ScZrP [Pnma, No. 62] | r2SCAN | universal anisotropic index 0.46
FeRuIrSi [F-43m] | r2SCAN | universal anisotropic index 0.24
YFe$_2$GeP [I4mm, No. 107] | r2SCAN | universal anisotropic index 0.19